Within HSE06, a sheet of Sb2S3 is found to have an electron affinity of 3.94 eV.
Within MS2, a two-dimensional structure of SeTeW (remark: doubtful) is found to have an electron affinity of 3.24 eV.
Within PBE0@PBE, a two-dimensional structure of Sb2SnTe4 (+6% uniaxial strain in its plane, at right angles to a shortest lattice vector) is found to have an electron affinity of 4.39 eV.
A two-dimensional structure of GaSe was studied in GGA-PBEsol, where its electron affinity equals 3.74 eV.
Within GGA-PBEsol, a two-dimensional structure of GeTe is found to have an electron affinity of 3.46 eV.
A two-dimensional structure of BiSb3Te6 (+3% biaxial strain in its plane) was studied in RPBE+D3, where its electron affinity equals 4.46 eV.
A sheet of SnZnSe2 was studied in HSE06@PBE (remark: doubtful), where its electron affinity equals 3.85 eV.
A two-dimensional structure of HfS2Se6Sn3 (-0.75% biaxial strain in its plane) was studied in r²SCAN, where its electron affinity equals 5.80 eV.
Within HSE06, a two-dimensional structure of Hf2S3Se3Ti is found to have an electron affinity of 4.99 eV.
Within r²SCAN, a two-dimensional structure of GaTe (+3% uniaxial strain in its plane, at right angles to a shortest lattice vector) is found to have an electron affinity of 3.85 eV.
A two-dimensional structure of SeTe2Y2 was studied in GGA-PBE, where its electron affinity equals 4.56 eV.
A sheet of AsSbSe2Te was studied in PBE0@PBE (remark: doubtful), where its electron affinity equals 4.13 eV.
A two-dimensional structure of GaInTe2 was studied in GGA-PBEsol (remark: doubtful), where its electron affinity equals 3.97 eV.
A two-dimensional structure of SSe3Ti2 (on the lattice of Sn2SSe3) was studied in RPBE, where its electron affinity equals 5.23 eV.
A sheet of ScInS3 (on the lattice of ScInSe3) was studied in RPBE (remark: doubtful), where its electron affinity equals 4.60 eV.
Within r²SCAN, a sheet of Sb2Te3 is found to have an electron affinity of 4.32 eV.